Q: What does r2SCAN+rVV10 give for CsIrP (P4/nmm)?
A: The volume-specific absorption cross-section σ_abs/V of a small sphere in H₂O (400–700 nm) is 17 μm²/μm³ and the volume-specific absorption cross-section σ_abs/V of a small sphere in H₂O (700–1350 nm) is 11 μm²/μm³.

Q: What does r2SCAN meta-GGA give for Zr₃Cu₄Si₂ (P6̄2m)?
A: The real part of the dielectric function at 633 nm is 7.6 and the imaginary part of the dielectric function at 633 nm is 24.

Task: estimate the r2SCAN meta-GGA result for Ca₅Mg₂In (Pbam).
Answer: real part of the dielectric function at 633 nm -8.4 and imaginary part of the dielectric function at 633 nm 7.7

Task: estimate the r2SCAN meta-GGA result for Sc6InP2Se3 (C2/m).
Answer: Fermi-level density of states 0.35 per eV per atom

Q: What does r2SCAN meta-GGA give for GaTaO₄ (Pna2₁)?
A: The formation enthalpy is -2.66 eV atom⁻¹.

Task: estimate the r2SCAN meta-GGA result for La₂RhAu₃Sn₄ (P4̄m2).
Answer: theoretical band gap with SOC 0.00 eV

Task: estimate the r2SCAN meta-GGA result for ScMg₅ (Cmmm).
Answer: plasma frequency ωp 4.73 eV, RMS Fermi velocity 6.09 ×10⁵ m/s, ρλ 14.7 ×10⁻¹⁶ Ω m², minimum plasma frequency 4.11 eV, Drude plasma energy (maximum over directions) 5.46 eV and ρ × λ (best axis) 12.2 ×10⁻¹⁶ Ω m²

Q: What does r2SCAN+rVV10 give for Sr₂AlGeAs (P2₁/m)?
A: The hole effective mass along [010] is 0.10 m0, the hole effective mass at 7° from the normal to the ab plane is 0.77 m0 and the hole eff. mass (7° from a) is 1.6 m0.

Task: estimate the r2SCAN+U result for FrCoAlF6 (Imma).
Answer: E_hull 0.0 meV atom⁻¹, crystal density 5.29 g cm⁻³ and formation energy with SOC -3.249 eV atom⁻¹

Task: estimate the r2SCAN+rVV10 result for BaSrMgAs₂ (Cmc2₁).
Answer: density of states effective mass for electrons 0.47 m0, conduction band effective density of states Nc at room temperature 8.2e+18 cm⁻³, energy of the next conduction band above the lowest one 0.83 eV, effective hole mass 0.70 m0, valence-band density-of-states effective mass 0.90 m0 and effective density of states for holes at room temperature 2.1e+19 cm⁻³

Task: estimate the r2SCAN meta-GGA result for SrLaPt₂As₂ (P3̄m1).
Answer: L* 67, CIELAB red-green coordinate a* 6, b* coordinate in CIELAB colour space 7 and CIELAB chroma 9

Q: What does r2SCAN meta-GGA give for Y₇Fe₂Se₂ (Imm2)?
A: The formation enthalpy is -0.66 eV atom⁻¹.

Task: estimate the r2SCAN meta-GGA result for Ca₅PdGa₂ (I4/mcm).
Answer: real part of the dielectric function at 633 nm -8.1 and imaginary part of the dielectric function at 633 nm 14

Task: estimate the r2SCAN meta-GGA result for SrHfO₃ (Cmcm).
Answer: electron mass parallel to the c-axis 0.43 m0, electron effective mass along b 0.43 m0 and electron effective mass along a 2.6 m0

Task: estimate the r2SCAN+U result for CaSc₂VO₆ (P1).
Answer: shear modulus of elasticity 72.9 GPa, modulus of elasticity 191 GPa, lateral contraction ratio ν 0.31, crystal density 3.91 g cm⁻³, bulk modulus 166 GPa and universal anisotropy index (5G_V/GR + KV/KR − 6) 0.30

Task: estimate the r2SCAN meta-GGA result for Zr2Re (P42/mnm).
Answer: total DOS at the Fermi energy calculated with SOC 0.92 per eV per atom